First-principles data

At the r²SCAN level, iron in an interstitial position (Fe_{i}) in monoclinic zirconia [No. 14] (remark: this charge state isn't settled) shows a nearest-neighbour Fe–O distance, charge state +2 of 1.87 Å.
According to DD-RSH-CAM, iron in an interstitial position (Fe_{i}) in tetragonal perovskite barium titanate (remark: the perfect host is probably unstable at 0 K; this charge state isn't settled) has a nearest-neighbour Fe–O distance, charge state +4 of 1.78 Å, a nearest-neighbour Fe–O distance, charge state +3 of 1.81 Å, a nearest-neighbour Fe–O distance, charge state +2 of 1.95 Å, a nearest-neighbour Fe–O distance, charge state +1 of 1.94 Å and a nearest-neighbour Fe–O distance, charge state 0 of 1.93 Å.